Simulation summary

Calculations on monoclinic Ba3ZnCdSb4 (Cm) with SCAN+rVV10 yield an E_mix (ref. Ba3Zn2Sb4 and Ba3Cd2Sb4, both C2/m) of 6.422 meV/atom.